r²SCAN+D3(BJ) predicts that a two-dimensional crystal of InGaSSe (2L, parallel, top-layer Se over bottom-layer S) (remark: doubtful) has a CBM depth below vacuum of 4.46 eV.
HSE06@PBE gives a two-dimensional crystal of HfS₂ (bilayer, 0° twist, S atop S) a CBM depth below vacuum of 4.86 eV.